4H-SiC, defect pair of B replacing C and Be replacing Si, 4H polytype, charge -1, on the C site with 4 Si at 1.89 Å and the Si site with 4 C at 1.89 to 1.90 Å, atom: Si with 3 C at 1.87 to 1.91 Å and 1 B at 1.92 Å, 1.9 Å from the defect by HSE06 ΔSCF on r²SCAN geometries (remark: such values missed their lab check; the frozen core may make Si's shifts 10 to 20% too large) → Si 2p BE shift referenced to the same crystallographic site in the pristine host -0.93 eV, ΔEB(Si 2p) relative to the perfect-crystal Si site average -0.95 eV
Ir(111) with one fcc-bound O atom per four top-layer Ir atoms (2×2 periodicity), O atom (bonded to C; one of 2 alike) of intact adsorbed CoCp(CO)2, areal coverage of 0.98 per square nanometer by r²SCAN on r²SCAN+rVV10 geometries (remark: at best metastable, as a reacted form is lower; a bond of the surface opens) → Bader atomic charge q(O) in the electronic ground state -1.14 e, final-state Bader charge of O, including the core-hole charge -0.73 e, adsorbate's uptake of Bader electrons in response to core ionisation (overstates the charge transfer) 0.86, range (max − min) of O 1s shifts over like atoms in the initial-state approximation 0.10 eV
aqueous reaction [WO3(OH)]⁻ + C2H6O2 → [WO2(C2H4O2)(OH)(H2O)]⁻, ligand, in any protonation state: ethylene glycol by DLPNO-CCSD(T)/CBS//B3LYP-D4 plus ωB97M-V/SMD solvation with no outer waters (remark: not checked against measurements, and ωB97M-V/SMD's mean absolute error on binding constants is 9.3 log units) → logarithmic equilibrium constant log K at 25 °C -2.2
NbC (Fm-3m, No. 225), Mg replacing Nb by r2SCAN meta-GGA (remark: not checked against measurements) → heat of solution of magnesium (references: bulk Mg and bulk Nb) 1.65 eV
one Zr atom on free-standing monolayer GaS with one S vacancy in the upper face, at the transition state for passing through by r²SCAN+rVV10 → ΔE_def(sheet) 5.22 eV
bare tetragonal SrTiO3(001), TiO2-ended, ordered monolayer of the amine C4H11N (R-NH2 → RNH2*, R = butyl), 3.3 × 10¹⁴ molecules/cm², 1 per cell by optB88-vdW on rev-vdW-DF2 geometries (remark: this kind of calculation missed its lab check; such changes were mostly too negative) → work function shift relative to the uncoated surface, from the vacuum potential step in the absence of band bending -2.12 eV
wurtzite AlN (P63mc), Ga on Al's site next to Y on Al's site, charge +1, spin 1/2, about C1 symmetry, nucleus: Y with 5 N at 2.14 to 2.85 Å, part of the defect, 2.2 Å from the atom with the most spin by HSE06 hybrid DFT → atomic spin population (Voronoi partitioning) 0.053 electrons, s-projected spin magnetization within the atom's PAW sphere 0.002 electrons, net p-electron spin within the atom's projector augmented-wave sphere 0.063 electrons, d contribution to the site's PAW-sphere spin magnetisation 0.067 electrons, Nf↑ − Nf↓ in the atom's PAW sphere 0.008 electrons
monoclinic Ga2O3, defect pair of Ti replacing Ga and Zn replacing Ga, lowest-energy configuration for each charge state by HSE06 hybrid DFT (remark: the supercell may bias an open shell's anisotropy; a charge isn't stable at this strain; not checked against measurements) → strain-induced shift in formation energy under +2% in-plane biaxial strain on (001), q = -1, EF = E_VBM -325 meV
Ni (Fm-3m, No. 225), isolated [110] nanowire with a diameter of 0.61 nm, made, 7 atoms per period by DFT (PBEsol) (remark: this method missed its lab check on elements' work functions) → electron work function 4.71 eV
amorphous 4:2:3 indium-gallium-zinc oxide, O atom (of those within 4 Å) whose 1s level changes most at an O vacancy (charge 0) by r²SCAN with half a core hole (remark: such values missed their lab check; a learned potential made the glass; some sites may ionize in a larger cell; some sites include a lasting rearrangement of the glass) → O K-edge NEXAFS centroid shift scatter (1σ, N = 23 sites) 0.21 eV, mean change in the first moment of the O K-edge absorption spectrum of each atom on introducing the defect, over the 3 O atoms bonded to 2 In, 1 Ga and 1 Zn -0.21 eV, 4-site average of the K-edge NEXAFS centroid shift for O bonded to 3 In and 1 Zn, with respect to the same atom in the defect-free cell -0.18 eV, mean change in the first moment of the O K-edge absorption spectrum of each atom on introducing the defect, over the 4 O atoms bonded to 1 In, 1 Ga and 1 Zn 0.10 eV
an interstitial O2 molecule in amorphous In-Zn oxide (In:Zn = 1:5) by HSE06 hybrid DFT (remark: a learned potential made the glass; not checked against measurements, and a related check on crystals missed) → spread (standard deviation) of the effective U across sites neighbouring voids 0.59 eV
BeO (P6_3mc, No. 186), WZ, (0001)[1-100] shear loading, other σij = 0 by DFT (PBEsol) → τ_true(γ = 1.4%) 1.91 GPa, τ_true(γ = 3.5%) 4.75 GPa, τ_true(γ = 7%) 9.31 GPa, τ_true(γ = 10.5%) 13.5 GPa, τ_true(γ = 14%) 17.2 GPa, τ_true(γ = 17.5%) 20.3 GPa
aqueous cleavage of the Si-O bond of Si(OH)2-O in the ring Si(OH)2O(SiH2O) (a cluster model of strained SiO2) by two HF, associative route in 1 M pre-associated etchant with 3 extra explicit solvent waters, an alternative to the lowest-lying route located by ωB97M-V/C-PCM//B3LYP-D4 (remark: this method missed its lab check) → Gibbs free energy barrier at 25 °C (largest rise from the reactants or any preceding minimum) 49.1 kJ/mol
Sc atom migration along the coincidence-matched Rh(111)/TiN(111) heterointerface with Ti-terminated TiN, 16:13 lattice match, 13.9° rotation, strains of -0.4% and -0.4% in TiN by DFT (PBEsol) (remark: the same calculation in r2SCAN missed its lab check; an idealized interface) → E(substitutional Sc) − E(most stable Sc state there) 0.00 eV
an In vacancy near the interface of pseudomorphic In0.5Ga0.5As on InP(001), 5.1 Å into the In0.5Ga0.5As from interface 1, at a site bonded to 4 As, Fermi level at the VBM of In0.5Ga0.5As, against tetragonal In by HISS (remark: one site in one model; the defect moves or rebonds away from this site; not converged with the cell's size; a hybrid's energy for a metal is a doubtful reference; not checked against measurements) → defect formation energy in charge state +1 3.32 eV
second reaction intermediate of Si–N bond cleavage by H2O, assisted by NH3, in the Si(NH2)(OH)2-NHSiH3 cluster model of silicon nitride in water, 3 further explicit waters, etchant at 1 mol/L, associative path; at this point: adduct by ωB97M-V/SMD//B3LYP-D4 → Wiberg bond order (WBO) of the silicon–nitrogen bond to the leaving group 0.75, partial charge on the central Si from IAO population analysis 1.80 e, IAO charge q(N) of the leaving atom -1.19 e